According to ωB97M-V/C-PCM//B3LYP-D4, H3O⁺-assisted hydrolysis of Zr(OH)3–OZr(OH)3 (a cluster mimicking ZrO2) at the Zr–O bond in water (6 further explicit waters, etchant at 1 mol/L, hydrolysis) (remark: this method missed its lab check; the metal has fewer neighbors than in many solids, so may react far more easily than its film; the metal may hold too few waters; ωB97M-V's barriers on metals are below measured ones; forms with a further bridge, which can be much lower, were left out) has an effective activation Gibbs energy at 25 °C (maximum rise above the lowest preceding minimum, reactants included) of 71.5 kJ mol⁻¹ and a log10 of the reaction rate per bond in 1/s from the Eyring equation at 25 °C with 1 M etchant of 0.3.

According to rev-vdW-DF2//r²SCAN+rVV10, the reaction O-H* + Sn(NMe2)4 → O-Sn(NMe2)3* + HNMe2 (first ligand exchange) on hydroxylated anatase-phase TiO2 (001), terminal OH site density 4.7 per nm² (1.28 nm² cell) (remark: r2SCAN+rVV10 missed its lab check on barriers; a barrierless path may exist; a higher saddle may lie on the way; other bonds change too; the saddle covers only a later part of the step; the saddle covers only part of the step) has a reverse barrier from the adsorbed products of 0.43 eV.

According to HSE06 on r²SCAN geometries, an O atom (bonded to 3 Ga; 3.25 Å from the defect) at an O vacancy (charge +2; the missing O was bonded to 3 Ga; nearest metals Ga at 1.6 Å, Ga at 2.5 Å, Ga at 2.7 Å, Ga at 3.2 Å and Ga at 3.3 Å) in a-Ga2O3 (remark: such values missed their lab check; a learned potential made the glass) has a C_Q (e²qQ/h) of ¹⁷O of 5.48 MHz.

At the r²SCAN on HSE06 geometries level, Mo on Zr's site in monoclinic ZrO2 (space group P21/c) (charge -1, spin 3/2, about C1 symmetry, nucleus: O with 3 Zr at 2.13 to 2.26 Å and 1 Mo at 2.22 Å, 2.22 Å from the atom with the most spin) (remark: in a test radical the isotropic part was over 25% off the all-electron value) shows a ¹⁷O isotropic hyperfine coupling constant of -5.83 MHz and a uniaxial hyperfine constant b of the oxygen-17 nucleus (A∥ = a + 2b) of 1.28 MHz.

According to HSE06 ΔSCF, a Si atom (bonded to 1 F at 1.60 Å and 3 C at 1.88 Å; bonded to the added F; 0.8 Å into the 4H-SiC from the interface at the Si face (0001) of 4H-SiC) at a Si dangling bond (backed by three C) with added F (charge 0; at the interface at the Si face (0001) of 4H-SiC) in a stack of N-incorporated SiO2 on the polar surfaces of 4H-SiC (remark: atoms' shifts narrowly missed their lab check; one small model of the interface; the frozen core made Si's shifts 12% too large in test molecules) has a Si 2p core-level shift relative to the mean binding energy inside defect-free 4H-SiC of 0.87 eV.

At the HSE06 on r²SCAN geometries level, an In atom (bonded to 6 O; 3.63 Å from the defect) at interstitial H (charge +1; as a hydroxyl; nearest metals In at 2.4 Å, In at 2.4 Å, In at 2.5 Å, In at 2.7 Å and In at 3.5 Å) in a-In2O3 (remark: such values missed their lab check, which had only other elements; a learned potential made the glass; the structure isn't a minimum in HSE06) shows a ¹¹⁵In NMR quadrupolar coupling parameter C_Q of 316 MHz.

According to RPBE//rev-vdW-DF2, the reaction Ni(CH2CHCH2)(Cp)* → Ni(Cp)* + CH2CHCH2* on Ni/Si-terminated NiSi(010) (axes b < a < c) has a transition-state energy relative to the adsorbed reactant of 0.03 eV and an energy of the activated complex relative to the reactant in the gas phase of -0.59 eV.

According to r2SCAN meta-GGA, a Zn atom (bonded to 4 O; 2.63 Å from the defect) at an O vacancy with one H 3.6 Å away (charge -1; as H on metal; the missing O was bonded to 2 In and 1 Ga; the metals nearest to the vacant site are Zn at 1.5 Å, In at 1.9 Å, Zn at 2.1 Å, Zn at 2.6 Å and Ga at 3.0 Å) in amorphous InGaZnO4 (cooled at 270 K/ps) (remark: not checked against measurements; a learned potential made the glass; metals trap two of the electrons, and in HSE06 such forms are almost never as stable as charge +1; includes a lasting rearrangement of the glass; without the cell's charged background, about 0.2 eV higher per unit of positive charge; with the core hole its sign may differ) has a Zn 1s binding energy shift in the initial-state approximation, relative to the Zn mean in the pristine film of 0.40 eV and a defect-induced initial-state shift in the Zn 1s binding energy of the same atom of 0.34 eV.

At the LAK on r²SCAN geometries level, a Zn atom (bonded to 4 O; 2.34 Å from the defect) at an O vacancy holding two H (charge +2; as one H on metal and a hydroxyl; the missing O was bonded to 1 In and 3 Zn; nearest metals In at 1.9 Å, Zn at 2.2 Å, Zn at 2.2 Å, Zn at 2.3 Å and In at 3.3 Å) in amorphous indium zinc oxide with an atomic In:Zn ratio of 1:3 (remark: such values missed their lab check; a learned potential made the glass) shows a C_Q(⁶⁷Zn) of 29.5 MHz.

At the HSE06 hybrid DFT level, the complex formed by Nb replacing Hf and Si replacing Hf in monoclinic HfO2 (charge -1, spin 1, about C1 symmetry, nucleus: Hf with 7 O at 2.04 to 2.26 Å, 3.57 Å from the atom with the most spin) shows a spin density integrated over the atom's Voronoi cell of 0.004 electrons and a d-orbital spin population in the atom's PAW sphere of 0.003 electrons.

According to G0W0@ωB97X-D3(BJ)//ωB97X-D3(BJ), gaseous SbFCl (name: chlorofluoroantimony) (remark: not checked against measurements) has a binding energy of occupied level 13, counted from the highest, with levels of like energy grouped of 25.3 eV and a binding energy of occupied level 14, counted from the highest, with levels of like energy grouped of 35.8 eV.

According to r²SCAN+rVV10, a surface Ru atom (bonded to 9 Ru, and to N of the adsorbate; 0.1 Å above the adsorbate-free surface's top heavy atom; one of 3 alike) beside intact adsorbed Ta(NtBu)(NEt2)3 on bare Ru(0001) (coverage 0.63 per nm²) has a smallest bond length d(Ru–Ru) of 2.65 Å, a largest bond length d(Ru–Ru) of 2.81 Å and a d(Ru–N_ads) of 2.18 Å.

At the r²SCAN ΔSCF on r²SCAN+rVV10 geometries level, a surface Ti atom (bonded to 9 Ti, and to Cl and W of the adsorbate; 0.1 Å above the adsorbate-free surface's top heavy atom; one of 2 alike) beside the adsorbed product of the step WCl5 → WCl4* + Cl* on pristine Ti(0001) (coverage 0.84 per nm²) (remark: its lab check passed, but had no case like this; the product may have lower forms) shows a BE(Ti 2p3/2) relative to the Fermi edge with single-line experimental calibration of 453.69 eV, a Ti 2p3/2 core-level shift with respect to the substrate line of -0.03 eV, an initial-state contribution to the Ti 2p3/2 core-level shift relative to the substrate peak of 0.08 eV and a final-state (screening) contribution to the Ti 2p3/2 binding energy shift from the substrate line of -0.11 eV.

At the HSE06 hybrid DFT level, Pt replacing Al in α-Al2O3 (space group R-3c, rhombohedral) (charge 0, spin 1/2, about C1 symmetry, nucleus: O with 3 Al at 1.87 to 2.04 Å and 1 Pt at 2.03 Å, 2.03 Å from the atom with the most spin) shows an integrated p spin density inside the atomic PAW sphere of 0.013 electrons.

According to PBEsol molecular dynamics, one impact of a neutral 15 eV Ar atom on GaN(0001) with an Cl to top-Ga ratio of 3:4 (incident along the normal, aimed at a point 0.1 Å from the highest atom, which is Cl, on a line that passes 0.13 Å from Cl 2.1 Å above the top and 0.40 Å from Ga at the top, slab at 0 K) (remark: not checked against measurements; one trajectory, not a mean) has a maximum depth d_max of Ar below the topmost host atom (negative above it) of -3.46 Å and a greatest recoil energy of any of the slab's atoms of 8.61 eV.

According to DD-r²SCAN, Te on O's site in wurtzite ZnO (space group P63mc) (net spin 0 μB at charge +6 and 1 μB at charge +5) (remark: the same atoms are lower as another defect; it has rearranged away from the named sites; one charge is never the lowest (negative U); an unsure charge correction; one vibration describes it poorly; such values missed their lab check) has a Huang–Rhys factor for lattice relaxation after the charge-state change +5 → +6, evaluated in charge state +6 of 120, an effective vibrational energy ħΩ of the charge +6 state along the +6/+5 configuration coordinate of 19 meV and an effective vibrational energy ħΩ of the charge +5 state along the +6/+5 configuration coordinate of 20 meV.